Computed values

Na2Si5O11 (space group Cmc21) by DFT-r2SCAN -> bulk modulus 51 GPa
GdVO4 (space group I41/a), ion: H, by: interstitial, directions: 3 by r2SCAN (on a learned potential's structures, which DFT didn't relax again where its forces were small, with any size correction from that potential's own relaxations) -> migration barrier for interstitial H in all three directions 0.55 eV